Task: estimate the r2SCAN result for interstitial aluminum at the 90° Shockley partial with an silicon core in SiC in F-43m (Burgers vector 1/6⟨112⟩, line along ⟨110⟩, glide plane (111), core structure: glide set, with the double-period reconstruction, one defect per 12.3 Å of line) (remark: not checked against measurements).
Answer: charge transition level ε(+3/+1) at the dislocation core, relative to the bulk VBM 0.83 eV and charge transition level ε(+1/-1) at the dislocation core, relative to the bulk VBM 1.68 eV